Compound & Symmetry & Method & Quasi-harmonic atomic volume at room temperature (HSE06) [Å3/atom] & Fraction of the positive contribution to thermal expansion canceled by modes with negative Grüneisen parameters at room temperature (HSE06) [%] \\
\hline
MgBeAl2Si2N6 & P1 & first-order quasi-harmonic phonons in HSE06 (with r²SCAN's k-mesh correction) & 9.86 & 2 \\